DFT results

[DFT-PBEsol] CaHRhZn in No. 187: electrical resistivity of a square nanowire 8 nm wide at room temperature = 11.2 micro-ohm cm
[DFT-PBEsol] Li2NaPd3 in No. 160: electrical resistivity of a square nanowire 8 nm wide at room temperature = 12.1 micro-ohm cm
[DFT-PBEsol] GeMoSi in No. 129: electrical resistivity of a square nanowire 8 nm wide at room temperature = 29.8 micro-ohm cm
[DFT-PBEsol] LiPt2Zn in No. 123: electrical resistivity of a square nanowire 8 nm wide at room temperature = 18.1 micro-ohm cm
[DFT-PBEsol] BiPd in No. 194: electrical resistivity of a square nanowire 8 nm wide at room temperature = 22.7 micro-ohm cm
[DFT-PBEsol] CaPtSi in No. 109: electrical resistivity of a square nanowire 8 nm wide at room temperature = 86.6 micro-ohm cm
[DFT-PBEsol] AlB2-type scandium diboride: electrical resistivity of a square nanowire 8 nm wide at room temperature = 17.8 micro-ohm cm
[DFT-PBEsol] Bi2RuZr6 in No. 189: electrical resistivity of a square nanowire 8 nm wide at room temperature = 69.2 micro-ohm cm
[DFT-PBEsol] B2Ti2Zn in No. 65: electrical resistivity of a square nanowire 8 nm wide at room temperature = 25.0 micro-ohm cm
[DFT-PBEsol] NSeZr2 in No. 194: electrical resistivity of a square nanowire 8 nm wide at room temperature = 30.0 micro-ohm cm
[DFT-PBEsol] NiSn2Sr in No. 63: electrical resistivity of a square nanowire 8 nm wide at room temperature = 34.5 micro-ohm cm
[DFT-PBEsol] LaCoC2 in Amm2: electrical resistivity of a square nanowire 8 nm wide at room temperature = 85.0 micro-ohm cm
[DFT-PBEsol] CaBi in P63/mmc: electrical resistivity of a square nanowire 8 nm wide at room temperature = 10.0 micro-ohm cm
[DFT-PBEsol] yttrium monotelluride (YTe) in No. 194: electrical resistivity of a square nanowire 8 nm wide at room temperature = 53.8 micro-ohm cm
[DFT-PBEsol] Mg2PdRh in No. 225: electrical resistivity of a square nanowire 8 nm wide at room temperature = 25.2 micro-ohm cm
[DFT-PBEsol] CrB-type PtTh: electrical resistivity of a square nanowire 8 nm wide at room temperature = 26.5 micro-ohm cm